[LDA] Si6C5Ge in Pm, B_{C} (site 3 of 5), substituted fraction x = 1/10: density of states within about 0.4 eV of the Fermi level = 0.051 states/eV per atom
[SCAN0] monoclinic LaTaO4: calculated widest gap near the Fermi level = 6.017 eV, calculated gap between filled and empty levels = 6.017 eV
[r2SCAN] Nb3V2N5 in P-6m2, P_{N} (next to 3 Nb and 3 V), substituted fraction x = 1/20: substitution energy = 2.90 eV
[r2SCAN] Mo3RuFe8 in P3m1, neutral Mo_{Fe} (site 2 of 4), vs. pure elements, 36 atoms/cell (remark: doubtful: it includes the strain energy of another functional's geometry): formation energy = 1.25 eV
[PBEsol] PtPd2Ge4 in R-3m, (11-20) surface, 9.8 Å film: density of states within about 0.2 eV of the Fermi level = 0.368 states/eV per atom
[PBEsol] Hf2Ge in I4/mcm, (100)-oriented surface, 13.1 Å thick: work function = 3.12 eV
[SG4] ordered AgTe0.5S0.5 in P1, Zn_{Ag} (site 3 of 4), substituted fraction x = 1/16 (remark: doubtful: it includes the strain energy of another functional's geometry): substitution energy = 0.18 eV
[HSE06] Mg2AgGaS4 in I-42m: calculated smallest direct gap = 3.363 eV
[DD-RSH-CAM] Hf4ZrSSe9 in P3m1, neutral v_{Hf} (site 1 of 4), 45-site supercell (remark: doubtful: the moment doesn't fit the electron count, so bands are partly filled on this k-mesh): calculated widest gap near the Fermi level = 0.232 eV, calculated gap between filled and empty levels = 0.000 eV, net spin moment of the cell = 1.5 μB, largest spin moment on one atom = 0.194 μB
[HSE06] BaSiF6 in Fm-3m, (110)-oriented surface, 9.0 Å thick: electron affinity = 2.08 eV
[r2SCAN] InGa2N2As in P3m1, (11-20)-oriented surface, 7.1 Å thick: calculated band gap = 0.78 eV
[PBEsol] Fe4Pd5 in I4/mmm: formation energy = -0.01 eV/atom
[ωB97X] MgZn2S2Se in Imm2, Sb substituting for Mg, 1 in 9: calculated gap between filled and empty levels = 5.295 eV, net spin moment of the cell = 1 μB, largest spin moment on one atom = 0.448 μB
[r²SCAN+rVV10] Sc2Zr2O7 in C2/m, (110)-oriented surface, 5.3 Å thick: electron affinity = 2.79 eV
[PBEsol] Hf2Co2Zn, (010)-oriented film, roughly 10 angstroms thick, using the ordered phase's crystallographic axes, outermost cobalt atoms replaced by copper: mean distance to the nearest neighbour = 2.425 Å, height between the outermost atoms = 10.11 Å, distance from a replaced site to the nearest atom of the rest of the film = 2.314 Å
[optPBE-vdW] Na3Ba3As2Bi in P-62m: electron effective mass = 0.11 m_e
[r2SCAN] Li2HgBr4 in P-42m, neutral v_{Li}, vs. pure elements, 28 atoms/cell: formation energy = 4.52 eV
[PBEsol] RbPbTlBr6 in P312, (11-20)-oriented surface, 11.3 Å thick: calculated smallest direct gap = 1.642 eV
[r²SCAN+rVV10] Ca3Pt4Si2 in C2/m, As_{Si}, substituted fraction x = 1/6: density of states within about 0.4 eV of the Fermi level = 0.435 states/eV per atom
[PBEsol] Co5PtAl8 in P2/m: formation energy = -0.57 eV/atom
[MACE-MPA-0+D3(BJ) (machine-learned potential)] SbS in P-3m1, As_{Sb} (site 2 of 3), substituted fraction x = 1/24: substitution energy = 0.52 eV
[r2SCAN] SrAgO2 in C2/m, Pt_{Ag} (10-fold site), substituted fraction x = 1/6: substitution energy = -0.77 eV
[r2SCAN] Ca2HgI4 in R-3m (remark: doubtful): hole mass (harmonic mean over directions) = 4.973 m_e
[PBEsol] Y2AgSn in P4/mmm: density of states within about 0.4 eV of the Fermi level = 0.797 states/eV per atom